{"formula": "Mg2VWO6", "sg": "P21/c", "xc": "r²SCAN+U", "hole eff. mass (b direction) [m0]": 2.2, "hole mass 4° off the a-axis [m0]": 2.8, "mh at 4° to the (001) plane normal [m0]": 12}
{"formula": "La2Nb2Ge2N", "sg": "I4/mmm", "xc": "r²SCAN", "size of the N NMR quadrupolar coupling CQ [MHz]": 2.00, "maximum nitrogen nuclear quadrupole resonance (NQR) frequency [MHz]": 1.50}
{"formula": "BaSr2Ga2", "sg": "Cmc21", "xc": "r²SCAN+rVV10", "stiffness matrix element C11 [GPa]": 47.7, "stiffness matrix element C12 [GPa]": 12.0, "stiffness matrix element C13 [GPa]": 15.5, "stiffness matrix element C22 [GPa]": 39.1, "stiffness matrix element C23 [GPa]": 8.9, "stiffness matrix element C33 [GPa]": 22.7}
{"formula": "YPd2Ga2", "sg": "I4/mmm", "xc": "r²SCAN", "average QTAIM atomic volume of Y [Å³]": 16.3, "average QTAIM atomic volume of Pd [Å³]": 20.4, "average QTAIM atomic volume of Ga [Å³]": 16.9}
{"formula": "AcCo4O8", "sg": "C2/m", "xc": "HSE", "calculated minimum direct energy gap [eV]": 2.54, "bandgap calculated with spin–orbit coupling (SOC) [eV]": 2.28}
{"formula": "TiPtZn", "sg": "Cmcm", "xc": "r²SCAN", "size of the Zn NMR quadrupolar coupling CQ [MHz]": 22.9, "maximum zinc nuclear quadrupole resonance (NQR) frequency [MHz]": 6.85}
{"formula": "LuRh4B4", "sg": "P42/nmc", "xc": "r²SCAN", "imaginary part of the interband dielectric function at 3 eV": 17, "imaginary part of the interband dielectric function at 5 eV": 8.3}
{"formula": "YPd3Ga2", "sg": "P63/mmc", "xc": "r²SCAN", "ħω_p (intraband, unscreened) [eV]": 5.21, "lowest principal unscreened plasma frequency [eV]": 4.32, "lowest bulk plasmon energy [eV]": 13.33, "plasmonic quality factor −ε1/ε2 at 633 nm": 0.48, "αs (opaque sample) [%]": 36, "visible light transmittance of a 10 nm film [%]": 44}
{"formula": "Fe(BF4)3", "sg": "P63/m", "xc": "r²SCAN+U+rVV10", "E above hull [meV/atom]": 51, "ρ [g/cm³]": 2.96}
{"formula": "Fe2(NH3)10OCl4·8NH3", "sg": "P-1", "xc": "HSE", "calculated band gap [eV]": 3.99}
{"formula": "Gd2GaGe", "sg": "Amm2", "xc": "r²SCAN", "reflectivity (450 nm) [%]": 44, "reflectivity (550 nm) [%]": 45, "reflectivity (633 nm) [%]": 45, "reflectivity (650 nm) [%]": 45}
{"formula": "SiO2", "sg": "C2/m", "xc": "r²SCAN", "electron effective mass m* [m0]": 0.68, "lab value": "SiO2 (amorphous): electron mass = 0.5 m_e (film, tunnelling effective mass, thermally grown thin oxide, Fowler-Nordheim tunnelling)"}